DFT results

crystal; symmetry; theory; result
Y2MnO8As; I-4m2; r2SCAN+U and HSE06; "elastic tensor component C11 237 GPa; elastic tensor component C12 49.4 GPa; elastic tensor component C13 92.4 GPa; elastic tensor component C33 330 GPa; elastic tensor component C44 59.1 GPa; elastic tensor component C66 17.9 GPa"
In2S5; Cc; r2SCAN+rVV10 and r2SCAN; "elastic tensor component C44 16.0 GPa; elastic tensor component C55 20.8 GPa; elastic tensor component C66 9.6 GPa; elastic tensor component C15 -0.2 GPa; elastic tensor component C25 -0.2 GPa; elastic tensor component C35 -5.9 GPa"